| Formula | Space group | measured | Theory | Formation energy [eV/atom] |
|---|---|---|---|---|
| rhombohedral CdCl2 | R-3m, No. 166 | formation enthalpy -391.5 kJ/mol, or -1.353 eV/atom (C19, 298.15 K) | PBE0 | -1.25 |